DFT results

* underdense amorphous InGaZnO4 of density 5.24 g/cm³, In atom (neighbours O at 2.03, 2.14 and 2.27 Å; H at 1.94 Å; nearest metal In at 2.99 Å; 1.79 Å from the defect) at an O vacancy holding one H (charge 0; as H on metal; the missing O was bonded to 2 In and 2 Zn; nearest metals In at 1.8 Å, In at 2.2 Å, Zn at 2.3 Å, Zn at 2.5 Å and Ga at 4.0 Å): HSE06 on r²SCAN geometries (remark: a learned potential made the glass; this form is never the stable one in HSE06) local s spin magnetization inside the PAW sphere 0.034 electrons, on-site p spin magnetisation within the PAW radius 0.016 electrons, d spin density integrated over the atom's PAW sphere 0.006 electrons